DFT results

* cubic BAs, substitutional P on the As site, charge-neutral: HSE06 nearest-neighbor P–B distance (4 B atoms) 1.99 Å, P–B bond-stretching force constant (4 nearest B neighbours) 8.6 eV/Å²